First-principles data

With TASK on r2SCAN geometries, we obtain for P63mc AlN containing 3.0×10²¹ cm⁻³ of Se_N substitutional defects (6.25% of N sites) (neutral dopants in a periodic supercell, undoped r2SCAN lattice parameters, without SOC) (remark: not checked against measurements; the structure may be peculiar to so small a cell) a computed mean position of the lowest impurity band in the minority spin channel within the gap above E_VBM of 0.18 eV, a computed bottom of the lowest-lying minority-spin impurity band within the bandgap, relative to the VBM of -0.27 eV, a computed maximum energy of the lowest minority-spin defect band in the gap above the valence band edge of 0.55 eV, an electron occupation of the lowest spin-down (minority) impurity band in the gap of 100 %, a fraction on Se of the lowest minority-spin impurity band in the gap of 35 % and a contribution from atoms neighbouring the Se impurity to the lowest-lying minority-spin defect band in the gap of 10 %.
Calculations on c-BN:Si (F-43m) with Si_N on 3.12% of N sites, 2.7×10²¹ cm⁻³ (non-SOC calculation, ordered array of charge-neutral dopants, undoped r2SCAN cell parameters, dopant point group 3m) with r2SCAN (remark: not checked against measurements; another form is close in energy, and other methods may prefer it) yield a computed mean position of the lowest impurity band in the minority spin channel within the gap above E_VBM of 1.89 eV, a computed bottom of the lowest-lying minority-spin impurity band within the bandgap, relative to the VBM of 1.65 eV, a computed maximum energy of the lowest minority-spin defect band in the gap above the valence band edge of 2.15 eV, an electron occupation of the lowest spin-down (minority) impurity band in the gap of 100 %, a fraction on Si of the lowest minority-spin impurity band in the gap of 27 % and a contribution from atoms neighbouring the Si impurity to the lowest-lying minority-spin defect band in the gap of 32 %.
With r2SCAN, we obtain for 7.6×10²⁰ cm⁻³ Zn-doped SiC (polytype 3C, F-43m, Si-site dopant fraction 1.56%) (neutral dopants in a periodic supercell, undoped r2SCAN lattice parameters, without SOC) (remark: not checked against measurements; the valence band edge is ill-defined) a computed mean position of the lowest impurity band in the minority spin channel within the gap above E_VBM of 0.14 eV, a computed bottom of the lowest-lying minority-spin impurity band within the bandgap, relative to the VBM of -0.05 eV, a computed maximum energy of the lowest minority-spin defect band in the gap above the valence band edge of 0.58 eV, an electron occupation of the lowest spin-down (minority) impurity band in the gap of 92 %, a fraction on Zn of the lowest minority-spin impurity band in the gap of 18 % and a contribution from atoms neighbouring the Zn impurity to the lowest-lying minority-spin defect band in the gap of 40 %.
Calculations on P63mc AlN containing 1.3×10²¹ cm⁻³ of C_Al substitutional defects (2.78% of Al sites) (q = 0 dopants in a periodic supercell, undoped-host r2SCAN lattice parameters, site symmetry Cs, scalar-relativistic) with HSE06 on r2SCAN geometries (remark: not checked against measurements) yield a computed mean position of the lowest impurity band in the minority spin channel within the gap above E_VBM of 0.91 eV, a computed bottom of the lowest-lying minority-spin impurity band within the bandgap, relative to the VBM of 0.81 eV, a computed maximum energy of the lowest minority-spin defect band in the gap above the valence band edge of 0.97 eV, an electron occupation of the lowest spin-down (minority) impurity band in the gap of 100 %, a fraction on C of the lowest minority-spin impurity band in the gap of 0.0 % and a contribution from atoms neighbouring the C impurity to the lowest-lying minority-spin defect band in the gap of 68 %.